Calculated properties

thermal ALD NiSi2 on an Si-terminated NiSi2 (111) substrate, with a Ni(C5H4C2H5)2 dose followed by a SiH4 dose, doses: 10 Pa for 2 s then 100 Pa for 10 s, with 5 s purges by a mean-field microkinetic model on r²SCAN+rVV10//rev-vdW-DF2 (worse than guessing on published processes) (remark: this model missed its lab check; growth from the precursor alone may be false; the model has no sink for the precursor's carbon, so any that stays limits growth; saturation is unsure, as dense layers rebuild the surface; self-limited growth, off the film's composition) => net Ni growth per cycle at 200 °C 0.34 atoms/nm², net Si growth per cycle at 200 °C 0.19 atoms/nm², net Ni growth per cycle at 300 °C 7.3 atoms/nm², net Si growth per cycle at 300 °C 3.4 atoms/nm²
bare Ta(110) surface, N atom (in C4H12NSi; bonded to 2 C and Si, and to Ta of the surface) of reacted SiMe2(NMe2)2 (split into C4H12NSi (on Ta), C2H5N (on Ta) and H (on Ta)), θ = 0.81 nm⁻² by RPBE ΔSCF on r²SCAN+rVV10 geometries (remark: its lab check passed, but had no case like this; other products may be lower) => N 1s core-level binding energy (CLBE, Fermi-level reference, aligned to one measured peak) 399.09 eV
interstitial H near the interface of amorphous Al2O3 on ZnO(11-20), 2.7 Å into the amorphous Al2O3 from interface 1, bonded to 1 O at charge +1, bonded to 2 Al at charge -1 by hybrid DFT (HSE06) (remark: one site in one model; shallow levels aren't counted) => stable charge state across the ZnO band gap 1 e
Zr at the Ir(111)/α-quartz SiO2(0001) coincidence interface with O-terminated SiO2, area per solute 0.83 nm², supercell with 13:4 surface cells, rotation angle 13.9°, in-plane strains in SiO2 of -0.4% and -0.4% by RPBE (remark: not checked against measurements; an idealized interface, with no sites tried inside the SiO2; the partner has distorted; may depend strongly on the coverage) => impurity segregation energy from substitutional solution in bulk iridium, energetically most favourable site (negative if bound) -3.35 eV
SiO2 on Si0.75Ge0.25(001) pseudomorphic to Si, Si dangling bond (backed by two Si and one Ge, a model of the Pb1 centre) near the interface, 1.0 Å into the Si0.75Ge0.25 from interface 1, total charge 0, reaction: Si-F + H2O → Si-OH + HF by RPBE (remark: one path at one site in one model; a higher saddle may be missing; not checked against measurements) => barrier for the forward reaction 1.43 eV, activation energy of the reverse reaction 1.11 eV
fluorinated ZnO(10-10) surface of wurtzite, 11.9 F per nm², surface F atom (bonded to Zn, and to Al of the adsorbate; 0.1 Å above the adsorbate-free surface's top heavy atom) beside reacted AlCl3 (split into AlCl2 (on F and O) and Cl (on Zn)), θ = 0.75 nm⁻² by r²SCAN+rVV10 (remark: the surface is metastable, as it has a lower form; other products may be lower) => bond distance R(F–Zn) 2.03 Å, substrate–adsorbate bond distance d(F–Al) 1.75 Å
a-HfO2 on a-Al2O3, Hf atom (bonded to 6 O at 1.99 to 2.22 Å; 2.4 Å from the defect's centre; 1.7 Å into the amorphous HfO2 from the interface) at an O vacancy (charge +2; 0.1 Å into the amorphous Al2O3 from the interface) in a stack by HSE06 ΔSCF (remark: atoms' shifts narrowly missed their lab check; one small model of the interface; includes a wider rearrangement of the stack; atoms move off their sites; a lower structure may be missing; the frozen core made Hf's shifts 21% too large in test molecules) => hafnium 4f binding energy minus its average over the interior of the amorphous HfO2 lacking the defect 0.51 eV
In–O bond scission in InF2(H2O)-OIn(OH)2(H2O), a molecular model of In2O3, via acidic hydrolysis with H3O⁺ in water, hydrolysis in 1 M etchant with 3 extra explicit solvent waters by ωB97M-V/C-PCM//B3LYP-D4 (remark: this method missed its lab check; the metal has fewer neighbors than in many solids, so may react far more easily than its film; the metal may hold too few waters; ωB97M-V's barriers on metals are below measured ones; forms with a further bridge, which can be much lower, were left out) => largest free energy barrier at 25 °C measured from the reactants or any preceding minimum 52.7 kJ/mol, common logarithm of the transition-state theory (TST) rate per bond per second in 1 molar etchant at 25 °C 3.6
unpassivated (110) face of rutile-structured SnO2, ordered monolayer of the sulfonic acid C6H6O3S (R-SO3H → RSO3* + H*, R = phenyl, H* on a surface anion) by optB88-vdW on rev-vdW-DF2 geometries (remark: not checked against measurements; sensitive to the slab's thickness; a small difference, which magnifies errors; at one density or more, not every molecule is bonded to the surface) => grafting energy per additional molecule between grafting densities of 3.11 and 4.66 nm⁻² (negative = favourable) -1.1 eV
GaN, Ga_i–B_Ga complex, charge 0, spin 1/2, about Cs symmetry, nucleus: B with 1 N at 1.32 Å and 2 Ga at 2.00 to 2.02 Å, part of the defect, 1.32 Å from the atom with the most spin by hybrid DFT (HSE06) => ¹¹B nuclear quadrupole coupling eQV_zz/h 4.63 MHz, nuclear quadrupole coupling asymmetry η 0.70, ∫(ρ↑ − ρ↓) dV over the atom's Voronoi cell 0.211 electrons, p contribution to the site's PAW-sphere spin magnetisation 0.106 electrons
cuprite Cu2O, V_O–Zn_Cu complex, charge state +1 by DFT (r2SCAN) (remark: such values missed their lab check) => initial-state O 1s core-level shift ΔE_B with respect to the perfect crystal for the atom at 2.7 Å from the defect centre 0.52 eV, initial-state O 1s core-level shift ΔE_B with respect to the perfect crystal for the atom at 3.7 Å from the defect centre 0.27 eV
amorphous InGaZnO4 generated with a cooling rate of 3 K/ps, O atom (bonded to 1 In, 1 Ga and 1 Zn; 2.90 Å from the defect) at interstitial H (charge +1; as a hydroxyl; nearest metals Zn at 2.3 Å, Zn at 2.4 Å, Zn at 2.5 Å, Ga at 2.6 Å and In at 2.9 Å) by DFT (r2SCAN) (remark: not checked against measurements; a learned potential made the glass; includes a lasting rearrangement of the glass; without the cell's charged background, about 0.2 eV higher per unit of positive charge; with the core hole its sign may differ) => initial-state O 1s core-level shift (CLS) from the mean O binding energy in the defect-free film -0.41 eV, initial-state contribution to the O 1s binding energy shift, referenced to the same atom with no defect present -0.12 eV
amorphous InGaZnO_x (In/Ga/Zn molar ratio 1/2/1), O atom (bonded to 1 In and 3 Ga; 3.15 Å from the defect) at interstitial H (charge +1; as a hydroxyl; nearest metals Ga at 2.3 Å, In at 2.6 Å, Ga at 2.8 Å, Ga at 2.8 Å and Ga at 2.9 Å) by HSE06 on r²SCAN geometries (remark: such values missed their lab check; a learned potential made the glass) => ¹⁷O quadrupolar coupling constant C_Q 2.54 MHz
bare Cu(111) surface, surface Cu atom (bonded to 9 Cu, and to Cl and Mo of the adsorbate; 0.2 Å above the adsorbate-free surface's top heavy atom; one of 2 alike) beside the adsorbed product of the step MoCl4* → MoCl3* + Cl* (earlier: MoCl5 dissociates at its bond to Cl), θ = 1.14 nm⁻² by r²SCAN+rVV10 (remark: the product may have lower forms) => d_min(Cu–Cu) 2.47 Å, maximum bond distance r_max(Cu–Cu) 2.66 Å, substrate–adsorbate bond distance d(Cu–Cl) 2.50 Å, substrate–adsorbate bond distance d(Cu–Mo) 3.08 Å
amorphous In-Ga oxide (In:Ga = 1:2), O atom (bonded to 1 In and 2 Ga; 3.45 Å from the defect) at interstitial H (charge -1; as a hydroxyl; nearest metals Ga at 2.4 Å, Ga at 2.5 Å, Ga at 2.6 Å, Ga at 2.6 Å and In at 2.8 Å) by LAK on r²SCAN geometries (remark: such values missed their lab check; a learned potential made the glass; metals trap two of the electrons, and in HSE06 such forms are almost never as stable as charge +1; includes a lasting rearrangement of the glass) => ¹⁷O quadrupolar coupling constant C_Q 4.30 MHz
diamond cubic Si in Fd-3m, In on Si's site next to Te on Si's site, charge 0, spin 1/2, about C3v symmetry, nucleus: Si with 4 Si at 2.35 to 2.36 Å, 5.75 Å from the atom with the most spin, mean of 3 alike by hybrid DFT (HSE06) (remark: the cell is far too small for this state; the isotropic part lacks core polarization) => smallest-magnitude principal value of the ²⁹Si hyperfine tensor -22.4 MHz, median-magnitude eigenvalue of A(²⁹Si) -22.5 MHz, largest-magnitude principal value of the ²⁹Si hyperfine tensor -23.1 MHz